DFT results

According to r²SCAN, Sc4IrAu2 (space group R-3m) has a permittivity at 633 nm (ε1) of -4.1 and a permittivity at 633 nm (ε2) of 12.

According to r²SCAN, La4Ag3Ga2 (space group P-3m1) has a states at the Fermi level of 1.00 per eV per atom.